Computed values

According to DFT-HSE06, Mg$_2$MnWN$_4$ (P6$_3$/mmc) has a ΔH$_f$ of -0.8 eV/atom.
According to DFT-r2SCAN, NaAgO$_2$ (C2/m) has a ΔH$_f$ of -0.8 eV/atom.
According to DFT-r2SCAN, In$_2$MoO$_3$ (P1) has a ΔH$_f$ of -1.5 eV/atom.
At the DFT-r2SCAN level, stannite copper cobalt germanium sulfide shows a ΔH$_f$ of -0.5 eV/atom.